- tetragonal RuTa, initialized in the P4/mmm phase: TPSS density of states within about 0.2 eV of the Fermi energy 0.995 states/eV per atom, Fermi-surface average of vF 4.868 10⁵ m/s
- ordered Mo0.875W0.125 in Im-3m: DFT (PBE) density of states within about 0.2 eV of the Fermi energy 0.558 states/eV per atom